Simulation summary

the reaction MoO2(acac)2(g) + 15/16 (CH3)3CNH2(g) → Mo(s) + 19/8 CH3CCC(CH3)O(g) + 15/16 CH3CN(g) + 29/8 H2O(g), acac: acetylacetonate / RPBE//rev-vdW-DF2 (remark: this method missed its lab check, putting depositions too far uphill) / electronic reaction energy: 6.62 eV / reaction free energy with each gas at 1 bar (200 °C): 1.93 eV / reaction free energy with each gas at 1 bar (300 °C): 1.03 eV / reaction free energy with each gas at 1 bar (400 °C): 0.13 eV
reaction RuCl2(CO)3(g) + 1/2 N2H4(g) → Ru(s) + 3 CO(g) + 1/2 N2(g) + 2 HCl(g) / optB88-vdW//rev-vdW-DF2 (remark: this method missed its lab check, putting depositions too far uphill) / electronic reaction energy: 2.12 eV / reaction free energy with each gas at 1 bar (200 °C): -0.87 eV / reaction free energy with each gas at 1 bar (300 °C): -1.41 eV / reaction free energy with each gas at 1 bar (400 °C): -1.95 eV